Relaxed structures from a DFT study of perovskite BaZrO3 with 1 Ta for Zr and 1 N for O in 8 formula units; lowest arrangement found, stress-free

They can include metastable forms, forms that only their symmetry keeps from distorting, and reference structures, such as a clean host or a free molecule. Many lattices were held, and may come from another functional. Learned potentials proposed many of the starting structures, and made any amorphous part.

A crystal, started in the perovskite structure (Ba8TaZr7NO23), loosely relaxed in PBEsol with the lattice free:
{"group": "P4mm", "cell": {"a": 8.329, "c": 8.37}, "sites": [["Ba", "4d", 0.2471, 0.2471, 0.4988], ["Ba", "4d", 0.2498, 0.2498, 0.9968], ["N", "1a", 0, 0, 0.0092], ["O", "1a", 0, 0, 0.4964], ["O", "1b", 0.5, 0.5, 0.4991], ["O", "1b", 0.5, 0.5, 0.9998], ["O", "2c", 0, 0.5, 0.0012], ["O", "2c", 0, 0.5, 0.4991], ["O", "4e", 0, 0.2439, 0.2559], ["O", "4e", 0, 0.2506, 0.748], ["O", "4f", 0.2489, 0.5, 0.2494], ["O", "4f", 0.2498, 0.5, 0.7509], ["Ta", "1a", 0, 0, 0.2364], ["Zr", "1a", 0, 0, 0.7481], ["Zr", "1b", 0.5, 0.5, 0.2492], ["Zr", "1b", 0.5, 0.5, 0.7483], ["Zr", "2c", 0, 0.5, 0.2501], ["Zr", "2c", 0, 0.5, 0.7489]]}

A crystal, started in the perovskite structure (Ba8TaZr7NO23), relaxed in PBEsol with the lattice free:
{"group": "P4", "cell": {"a": 8.313, "c": 8.385}, "sites": [["Ba", "4d", 0.2502, 0.2504, 0.9959], ["Ba", "4d", 0.2525, 0.253, 0.4964], ["N", "1b", 0.5, 0.5, 0.0073], ["O", "1a", 0, 0, 0.497], ["O", "1a", 0, 0, 0.9976], ["O", "1b", 0.5, 0.5, 0.4949], ["O", "2c", 0, 0.5, 0.4972], ["O", "2c", 0, 0.5, 0.999], ["O", "4d", 0.0152, 0.251, 0.2473], ["O", "4d", 0.0252, 0.7498, 0.7483], ["O", "4d", 0.2494, 0.475, 0.7463], ["O", "4d", 0.2561, 0.5136, 0.2535], ["Ta", "1b", 0.5, 0.5, 0.2341], ["Zr", "1a", 0, 0, 0.2472], ["Zr", "1a", 0, 0, 0.7463], ["Zr", "1b", 0.5, 0.5, 0.7461], ["Zr", "2c", 0, 0.5, 0.2481], ["Zr", "2c", 0, 0.5, 0.747]]}

A crystal, started in the perovskite structure (Ba8TaZr7NO23), relaxed in r2SCAN+rVV10 with the lattice free:
{"group": "P4", "cell": {"a": 8.355, "c": 8.394}, "sites": [["Ba", "4d", 0.2499, 0.25, 0.9953], ["Ba", "4d", 0.2529, 0.2529, 0.497], ["N", "1b", 0.5, 0.5, 0.008], ["O", "1a", 0, 0, 0.4969], ["O", "1a", 0, 0, 0.9978], ["O", "1b", 0.5, 0.5, 0.4947], ["O", "2c", 0, 0.5, 0.497], ["O", "2c", 0, 0.5, 0.9992], ["O", "4d", 0.0016, 0.2511, 0.2473], ["O", "4d", 0.0033, 0.7498, 0.7485], ["O", "4d", 0.2494, 0.4967, 0.7461], ["O", "4d", 0.2564, 0.5014, 0.2535], ["Ta", "1b", 0.5, 0.5, 0.2336], ["Zr", "1a", 0, 0, 0.2474], ["Zr", "1a", 0, 0, 0.7462], ["Zr", "1b", 0.5, 0.5, 0.7461], ["Zr", "2c", 0, 0.5, 0.2481], ["Zr", "2c", 0, 0.5, 0.747]]}

A crystal, started in the perovskite structure (Ba8TaZr7NO23), relaxed in LDA with the lattice free:
{"group": "P4", "cell": {"a": 8.246, "c": 8.329}, "sites": [["Ba", "4d", 0.2501, 0.2502, 0.9963], ["Ba", "4d", 0.2523, 0.2529, 0.4964], ["N", "1b", 0.5, 0.5, 0.007], ["O", "1a", 0, 0, 0.497], ["O", "1a", 0, 0, 0.9975], ["O", "1b", 0.5, 0.5, 0.4943], ["O", "2c", 0, 0.5, 0.4972], ["O", "2c", 0, 0.5, 0.9989], ["O", "4d", 0.0191, 0.251, 0.2471], ["O", "4d", 0.0294, 0.7498, 0.7482], ["O", "4d", 0.2494, 0.4707, 0.7461], ["O", "4d", 0.2559, 0.5169, 0.2536], ["Ta", "1b", 0.5, 0.5, 0.2347], ["Zr", "1a", 0, 0, 0.2473], ["Zr", "1a", 0, 0, 0.7465], ["Zr", "1b", 0.5, 0.5, 0.7463], ["Zr", "2c", 0, 0.5, 0.2482], ["Zr", "2c", 0, 0.5, 0.7471]]}
